Task: estimate the HSE06 result for H-decorated O vacancy near the interface of amorphous ZrO₂ on amorphous Al₂O₃ (0.1 Å into the amorphous Al2O3 from interface 1) (remark: one site in one model; a metastable level; the glass itself may hold the carrier; the passivant doesn't stay bonded at the defect; a nearby site is lower; a lower state of another sort isn't counted; includes a wider rearrangement of the stack; this method missed its lab check).
Answer: (+3/+2) charge transition level above the VBM of amorphous ZrO₂ 4.74 eV